{"compound": "CdAg2SnTe4", "space_group": "I-42m", "system": "on the lattice of CuAg2SnTe4", "method": "GGA-PBEsol", "remark": "without LO-TO splitting", "highest zone-center phonon frequency [cm-1]": 206}
{"compound": "ordered Mg0.5Zn0.5S", "space_group": "I-42d, tetragonal", "system": "at 4 GPa", "method": "r²SCAN", "remark": "without LO-TO splitting", "highest zone-center phonon frequency [cm-1]": 387}
{"compound": "D019 Fe3Ga", "space_group": "P63/mmc", "system": "-0.8% biaxial strain in the (10-10) plane", "method": "PET-OMat-S (machine-learned potential)", "remark": "without LO-TO splitting", "highest zone-center phonon frequency [cm-1]": 288}
{"compound": "ScZnPO", "space_group": "P4/nmm, tetragonal", "method": "GGA-PBEsol", "remark": "without LO-TO splitting", "highest zone-center phonon frequency [cm-1]": 540}
{"compound": "In4AlP3Sb2", "space_group": "Imm2, orthorhombic", "system": "at 2 GPa", "method": "HSE", "remark": "without LO-TO splitting", "highest zone-center phonon frequency [cm-1]": 381}
{"compound": "ScHfNi", "space_group": "P4/nmm, tetragonal", "method": "GGA-PBEsol", "remark": "without LO-TO splitting", "highest zone-center phonon frequency [cm-1]": 252}
{"compound": "Hf2ZrS6", "space_group": "Cm, monoclinic", "system": "+2% uniaxial strain along [100]", "method": "GGA-PBEsol", "remark": "without LO-TO splitting", "highest zone-center phonon frequency [cm-1]": 397}
{"compound": "Y2PtAg", "space_group": "Amm2, orthorhombic", "method": "GGA-PBEsol", "remark": "without LO-TO splitting", "highest zone-center phonon frequency [cm-1]": 181}
{"compound": "RuAu3", "space_group": "Cmmm, orthorhombic", "system": "on the lattice of RuRh3", "method": "PET-MAD-S 1.6 (machine-learned potential)", "remark": "without LO-TO splitting", "highest zone-center phonon frequency [cm-1]": 297}
{"compound": "LiSrCuF6", "space_group": "P312, trigonal", "method": "LDA", "remark": "without LO-TO splitting", "highest zone-center phonon frequency [cm-1]": 520}
{"compound": "NaAgAl2S4", "space_group": "I-4", "system": "-2% biaxial strain in the (001) plane", "method": "CHGNet 0.3.0 (machine-learned potential)", "remark": "without LO-TO splitting", "highest zone-center phonon frequency [cm-1]": 363}
{"compound": "Ca3Cd2Cu2As4", "space_group": "P-3m1, trigonal", "system": "-2.25% biaxial strain in the (11-20) plane", "method": "r²SCAN", "remark": "without LO-TO splitting", "highest zone-center phonon frequency [cm-1]": 253}
{"compound": "NaGeSb", "space_group": "P63mc, hexagonal", "method": "GGA-PBEsol", "remark": "without LO-TO splitting", "highest zone-center phonon frequency [cm-1]": 219}
{"compound": "Na2YSbS4", "space_group": "P2/m, monoclinic", "method": "GGA-PBEsol", "remark": "without LO-TO splitting", "highest zone-center phonon frequency [cm-1]": 272}
{"compound": "Sc3FeRh2", "space_group": "P4/mmm", "method": "PET-OMat-S (machine-learned potential)", "remark": "without LO-TO splitting", "highest zone-center phonon frequency [cm-1]": 283}
{"compound": "NiZrO3", "space_group": "R-3", "system": "+0.5% biaxial strain in the (10-10) plane", "method": "HSE", "remark": "without LO-TO splitting", "highest zone-center phonon frequency [cm-1]": 670}